| formula | space group | theory | birefringence Δn | index of refraction |
|---|---|---|---|---|
| Ba2MnTiO5 | Ima2 | HSE06, on the structure from r2SCAN+U, of the electrons alone, at long wavelengths | 0.065 | 2.192 |
| KAsTeO6 | P312 | HSE06, of the electrons alone, at long wavelengths | 0.250 | 1.676 |